| Crystal | Space group | System | Method | Remark | Result |
|---|---|---|---|---|---|
| Al5P4Sb | I-4m2 | - | HISS | - | theoretical smallest direct gap 1.809 eV |
| LaSbS2F2 | Pmn21 | - | LDA | doubtful: it includes the strain energy of another functional's geometry | energy of formation -2.30 eV per atom |
| Sr6PbO8 | Fm-3m | - | mTASK | - | theoretical band gap 3.18 eV |
| SrCo3O4 | P4/mmm | - | GGA-PBEsol | - | volume 12.7 Å³ per atom |
| ErMn2Si2 | I4/mmm | - | GGA-PBEsol | - | net moment 1.23 μB per atom |
| VRu2 | Immm | keeping the VNi2 lattice | HSE | without LO-TO splitting | top optical phonon 348 cm⁻¹ |
| Zr6Ta3Ir2Rh | Cmmm | +2.25% equibiaxial strain in (100) | GGA-PBEsol | - | density of states within about 0.4 eV of the Fermi level 0.902 states/eV per atom; energy relative to the unstrained cell 13.17 meV/atom; mean in-plane stress, positive in tension 4.911 GPa |
| Pt4Pd6LiNi | I4/mmm | - | r²SCAN+rVV10 | - | density of states within about 0.4 eV of the Fermi level 1.067 states/eV per atom; spin polarisation near the Fermi level -25.40 %; largest spin moment on one atom 1.126 μB |
| NaMgAs | P-6m2 | - | LDA | - | density of states within about 0.2 eV of the Fermi level 0.059 states/eV per atom |
| InAl3P3Sb | P3m1 | - | MACE-MPA-0 (machine-learned potential) | - | shear modulus (Hill average) 32.40 GPa; Young's modulus (Hill average) 84.70 GPa; elastic constant C11 115.5 GPa; elastic constant C12 55.98 GPa; elastic constant C13 44.92 GPa; elastic constant C33 136.2 GPa |
| Sn4S3SeTe4 | P3m1 | - | rVV10 | - | density of states within about 0.4 eV of the Fermi level 0.477 states/eV per atom; shear modulus (Hill average) 9.94 GPa; Young's modulus (Hill average) 27.25 GPa; elastic constant C11 64.19 GPa; elastic constant C12 39.22 GPa; elastic constant C13 24.73 GPa |
| SnIn2S2Te2 | R3m | - | rVV10 | - | volume 28.1 Å³ per atom |